Computed values

1. Sn-doped AlP (F-43m, 7.6×10²⁰ cm⁻³, 3.12% of Al sites substituted), periodic neutral impurities, r2SCAN lattice of the undoped host, spin-orbit coupling neglected: LAK on r2SCAN geometries (remark: not checked against measurements) number of conduction-band electrons per donor 1
2. HfSiO4 [I41/amd, No. 141], zinc on the hafnium site, charge -1, spin 1/2, about Cs symmetry, nucleus: Hf with 8 O at 2.08 to 2.30 Å, 2.16 Å from the atom with the most spin: r2SCAN on HSE06 geometries (remark: this charge is never the stable one) net unpaired spin inside the atomic Voronoi polyhedron -0.010 electrons
3. SiHCl3 adsorbed on Si-terminated RhSi(011) (MnP type, axes b < a < c) carrying 12.6 preadsorbed Si per nm², surface cell area 1.58 nm²: optB88-vdW//rev-vdW-DF2 (remark: the same calculation in rev-vdW-DF2 missed its lab check on clean surfaces; the search may have missed a lower arrangement of the layer) E_ads (negative if bound) -0.54 eV
4. ferroelectric orthorhombic HfO2, nitrogen–nitrogen defect pair (N_{O}–N_{O}), -1 charge state, spin-1/2, at O sites with 3 and 4 Hf neighbors at average distances of 2.10 and 2.18 Å respectively, near-C1 symmetry: r2SCAN on HSE06 geometries (remark: this charge is never the stable one; the electron may be partly the host's own) sum of Hf atomic spin populations -0.01 electrons, sum of N atomic spin populations 0.86 electrons, sum of O atomic spin populations 0.15 electrons
5. wurtzite AlN [P63mc], Hf on Al's site next to a vacancy of N, charge 0, spin 1, about Cs symmetry, nucleus: N with 4 Al at 1.87 to 1.92 Å, 3.63 Å from the atom with the most spin, mean of 2 alike: DFT-HSE06 ¹⁴N isotropic hyperfine coupling constant 9.21 MHz, ¹⁴N dipolar HFCC A_dip (A∥ = A_iso + 2A_dip) 1.23 MHz, ¹⁴N nuclear quadrupole coupling constant -0.14 MHz, EFG asymmetry parameter η 0.74, net unpaired spin inside the atomic Voronoi polyhedron 0.053 electrons, net s-electron spin within the atom's projector augmented-wave sphere 0.006 electrons
6. α-cristobalite SiO2(101) with surface densities of 2.4 × 10^14 cm⁻² OSiMe3 and 2.4 × 10^14 cm⁻² OH, etch step (*O)Si(CH3)3 + HF(g) + H2O(g) → *OH + H2O(g) + SiF(CH3)3(g) (HF breaking the last Si-O back bond, with H2O as the proton's relay), 1.63 nm² surface cell: transition-state theory on rev-vdW-DF2//r2SCAN+rVV10 (remark: r2SCAN+rVV10 missed its lab check on barriers) lg(k/s⁻¹) at 25 °C, reactant already adsorbed -15.9, lg(k/s⁻¹) at 250 °C, reactant already adsorbed -4.1, lg(k/s⁻¹) at 600 °C, reactant already adsorbed 2.2
7. elementary step SiCl2I* + * → SiCl2* + I* on Mo5Si3(110) with Si termination: optB88-vdW//rev-vdW-DF2 (remark: the same calculation in rev-vdW-DF2 missed its lab check; the saddle is mainly another motion than the bond's breaking) transition-state energy relative to the adsorbed reactant 0.11 eV
8. elementary step CH3CH2I* → CH2CH2I* + H* on Ir(111) precovered with 1.9 cyclopentadienyl groups per nm², surface cell area 1.61 nm²: harmonic transition-state theory on rev-vdW-DF2 (remark: this method missed its lab check on clean surfaces' barriers; the layer has a lower arrangement that the search missed; any barrier to entering the layer is left out; further bonds break past the saddle) common logarithm of the reaction probability per surface collision from the gas phase at 300 °C, layer blocking not included 0.0
9. the reaction AlH2(Cp)* → AlH2* + (Cp)* on Al-terminated NiAl(100): harmonic transition-state theory on rev-vdW-DF2 (remark: this method missed its lab check on barriers; an adsorbate's ring lies on the surface, and has nearly left its metal; the barrier may be far too high, as the top wasn't joined to the reactant; no saddle, as the path falls straight to the products) log10 of the rate constant of the forward reaction in s⁻¹ at 200 °C 8.9, log10 of the rate constant of the forward reaction in s⁻¹ at 300 °C 9.8, log10 of the rate constant of the forward reaction in s⁻¹ at 400 °C 10.4
10. amorphous In-Ga-Zn oxide (In:Ga:Zn = 3:1:1), In atom (bonded to 5 O at 2.06 to 2.24 Å), defect-free, quenched sample 5: r2SCAN with semicore states (remark: such values missed their lab check, which had only other elements; a learned potential made the glass) quadrupole coupling constant C_Q of ¹¹⁵In -196 MHz
11. hydroxylated ZnO(10-10) (wurtzite) with 3.0 terminal OH, 3.0 bridging OH and 3.0 H2O per square nanometre, reaction O-H* + AlMe2(OiPr) → O-AlMe(OiPr)* + CH4 (first ligand exchange), 1.34 nm² surface cell: rev-vdW-DF2//r2SCAN+rVV10 (remark: not checked against measurements) adsorption energy prior to reaction, negative for binding -1.84 eV, overall reaction energy, from separated reactants to separated products -1.71 eV, reaction energy for the lowest-energy site found, between separated reactants and separated products -3.10 eV, product-complex energy relative to the separated reactants (products adsorbed, not yet desorbed) -1.92 eV, product desorption energy 0.21 eV
12. 4H-SiC [P63mc], F on C's site next to vanadium (V, which isn't a vacancy) on Si's site, 4H polytype, charge 0, spin 1, on the hexagonal site of Si and the quasi-cubic site of C, about Cs symmetry, nucleus: Si with 4 C at 1.87 to 1.90 Å, 3.16 Å from the atom with the most spin, mean of 2 alike: DFT-HSE06 (remark: the isotropic part lacks core polarization) weakest principal silicon-29 hyperfine coupling -7.95 MHz, ²⁹Si A-tensor principal component of second-largest magnitude -8.11 MHz, largest-magnitude principal value of the ²⁹Si hyperfine tensor -10.1 MHz